According to DFT-PBEsol, the (10-10) surface of K2Pb2Ge2O7 (P-3) (15.0 Å film) has an E_vac − E_VBM of 4.81 eV.
At the DFT-HSE06 level, a (10-10)-oriented Pb2S3SeSn2 surface (No. 166) (4.8 Å thick) shows an E_vac − E_VBM of 4.75 eV.
According to DFT-r2SCAN, a (100)-oriented Cd2Hg2MgS5 surface (No. 119) (6.2 Å thick) has an E_vac − E_VBM of 5.81 eV.
According to DFT-r2SCAN, a neutral Se vacancy (site 6 of 6) in a sheet of PdCo2Ta4Se12 (38-atom cell) has an E_vac − E_VBM of 5.32 eV.
According to DFT-HSE06, a (0001)-oriented film of Ge3N4 (≈8 Å thick, N → As substitution at the outermost N sites) has an E_vac − E_VBM of 6.34 eV.
According to DFT (LDA), a (100)-oriented BeSe3Te2Zn4 surface (No. 44) (8.1 Å thick) has an E_vac − E_VBM of 5.53 eV.
At the DFT-PBEsol level, a (100)-oriented AgBS2 surface (No. 4) (13.0 Å thick) shows an E_vac − E_VBM of 5.72 eV.
At the HSE06+D3 level, a free-standing 2D crystal of PtSSe (No. 8) (2 ML) (remark: doubtful) shows an E_vac − E_VBM of 5.61 eV.
According to DFT-HSE06, the (010) surface of ZnInGeAs3 (Cm) (8.2 Å film) has an E_vac − E_VBM of 5.29 eV.
According to DFT-r2SCAN, Te replacing S (Te_S) (next to 2 Sn and 1 Ti) in a sheet of S2Se6Sn3Ti (doped with 12.5% tellurium) has an E_vac − E_VBM of 6.20 eV.
According to DFT-PBEsol, a (110)-oriented OsRuTe4 surface (No. 10) (9.6 Å thick) has an E_vac − E_VBM of 4.51 eV.
According to DFT-r2SCAN, a (010)-oriented film of Fe2O7P2 (≈12 Å thick, Fe → Co substitution at the outermost Fe sites) has an E_vac − E_VBM of 4.47 eV.
According to rVV10, a free-standing 2D crystal of Ge4SSe2Te (No. 6) (1 monolayer) has an E_vac − E_VBM of 4.71 eV.
At the LAK level, the (110) surface of Tl5BiSe4 (C2/m) (8.3 Å film) shows an E_vac − E_VBM of 4.87 eV.
According to r2SCAN+rVV10, the (100) surface of NaAgIn2Te4 (I-42m) (6.4 Å film) has an E_vac − E_VBM of 4.81 eV.
According to PBEsol+D3, a free-standing 2D crystal of AlGa3In4S6Se2 (remark: doubtful) has an E_vac − E_VBM of 6.06 eV.
At the rev-vdW-DF2+U level, Ce replacing Th (Ce_Th) in a sheet of H2S2SeTh2 (doped with 25% cerium) (remark: doubtful) shows an E_vac − E_VBM of 7.35 eV.
At the mBEEF level, a (100)-oriented As4GaIn4Sb surface (No. 119) (8.6 Å thick) shows an E_vac − E_VBM of 4.97 eV.
At the MS0 level, a sheet of PoBiBr (P3m1) (2 layers) (remark: doubtful) shows an E_vac − E_VBM of 4.24 eV.
According to r2SCAN+D3(BJ), a free-standing 2D crystal of MgO4Sn3 (No. 12) (1 monolayer) has an E_vac − E_VBM of 5.27 eV.
According to TASK, a (110)-oriented Cl3CsPd surface (No. 72) (8.3 Å thick) has an E_vac − E_VBM of 5.70 eV.
At the DFT-r2SCAN level, a free-standing 2D crystal of CuF12V2 shows an E_vac − E_VBM of 8.29 eV.
According to DFT-HSE06, a (11-20)-oriented BiF6Rb surface (No. 148) (3.9 Å thick) has an E_vac − E_VBM of 11.28 eV.
According to DFT-r2SCAN, the (110) surface of SrSn2Te3 (Pmc21) (12.1 Å film) has an E_vac − E_VBM of 4.59 eV.